Simulation summary

formula	symmetry	system	method	remark	result
Li2BiSbTe4	P2/m	neutral Sb-on-Bi antisite, 32-atom cell, from the pure elements	hybrid DFT (HSE06)	doubtful: it includes the strain energy of another functional's geometry	energy of formation 0.41 eV
Sn3AgHf5	P63/mcm	neutral hafnium on the tin site, 36-site supercell	r2SCAN+rVV10	-	electronic DOS in a window of about ±0.4 eV centered on the Fermi energy 0.660 states/eV per atom
PbLi2Na2Sb2	-	(10-11)-oriented slab, thickness t ≈ 8 Å (ordered-cell indices), In substitution at the outermost Li sites	WC	-	calculated E_g (direct) 0.753 eV
ZnIr2Sc3	P4/mmm	(101) surface plane, slab thickness = 6.1 Å	v2-sregTM	doubtful	electronic DOS in a window of about ±0.2 eV centered on the Fermi energy 1.006 states/eV per atom
AgPd2Ti2	-	(100)-oriented slab, thickness t ≈ 15 Å (ordered-cell indices), Ni substitution at the outermost Pd sites	HISS	doubtful	work function Φ 3.52 eV
InAuZr	P63/mmc	(11-20) surface plane, slab thickness = 4.8 Å	DFT (r2SCAN)	-	work function Φ 4.34 eV
ZrP2O6F2	-	Cl substituting for F in a sheet, 1 in 6	r2SCAN+SOC	doubtful	CBM depth below vacuum 3.22 eV
Ti13Ni2	P-1	Mo substituting for Ti (next to 3 Ni and 11 Ti), 7.69% Mo	MS-B86bl	-	electronic DOS in a window of about ±0.4 eV centered on the Fermi energy 1.203 states/eV per atom
cubic BAs	F-43m	-	DFT (PBEsol)	-	median optical transition energy 5.551 eV
Sn2AuPdSr	P4/nmm	(100) surface plane, slab thickness = 4.7 Å	hybrid DFT (HSE06)	doubtful	electronic DOS in a window of about ±0.2 eV centered on the Fermi energy 0.556 states/eV per atom
GaZnPdRu	F-43m	-	SG4	-	electronic DOS in a window of about ±0.4 eV centered on the Fermi energy 0.371 states/eV per atom
Al9CuMoW	P312	neutral molybdenum on the aluminum site (site 2 of 4), 36-atom cell, μ_i = μ_i(pure element)	DFT (PBEsol)	-	energy of formation -0.19 eV